CInLu₃ (space group #221) was studied in DFT-r2SCAN, where its cell volume per atom equals 21.5 Å³ per atom.